harmonic transition-state theory on r2SCAN+rVV10//rev-vdW-DF2 gives the reaction RuOF4* → RuF4* + O* on Ru(0001) precovered with 11.8 F per nm² (1.02 nm² cell) (remark: the same calculation in rev-vdW-DF2 missed its lab check on clean surfaces' barriers; may be too fast, as any rise to the separated fragments isn't counted) a 200 °C forward rate constant, log10(k/s⁻¹) of 5.2, a 300 °C forward rate constant, log10(k/s⁻¹) of 6.0, a 400 °C forward rate constant, log10(k/s⁻¹) of 6.6 and a log₁₀ of the reaction probability per gas-surface collision at 300 °C, without blocking by the layer of -7.1.